DFT results

compound, system, functional, remark, mean initial-state O 1s core-level shift (CLS) in binding energy vs. the same atoms without the defect [eV]
amorphous In-Ga-Zn oxide (In:Ga:Zn = 1:1:2), "12 O atoms (those within 4 Å of the defect) at an O vacancy (charge +2; the missing O was bonded to 2 In and 2 Zn; nearest metals Zn at 2.3 Å, In at 2.3 Å, In at 2.3 Å, Zn at 2.8 Å and Zn at 3.2 Å)", r²SCAN, "not checked against measurements; a learned potential made the glass; without the cell's charged background, about 0.2 eV higher per unit of positive charge", 0.47
amorphous In-Ga-Zn oxide (In:Ga:Zn = 1:2:1), "10 O atoms (those within 4 Å of the defect) at an O vacancy (charge 0; the missing O was bonded to 1 In, 1 Ga and 1 Zn; nearest metals In at 1.3 Å, Ga at 1.7 Å, Zn at 3.2 Å, In at 3.4 Å and Zn at 3.5 Å)", r²SCAN, not checked against measurements; a learned potential made the glass; includes a lasting rearrangement of the glass, 0.02
amorphous GaZnO_x (Ga/Zn = 2/1), "13 O atoms (those within 4 Å of the defect) at an O vacancy (charge 0; the missing O was bonded to 2 Ga and 1 Zn; nearest metals Ga at 1.5 Å, Ga at 1.6 Å, Zn at 3.3 Å, Ga at 3.3 Å and Ga at 3.5 Å)", r²SCAN, not checked against measurements; a learned potential made the glass, -0.11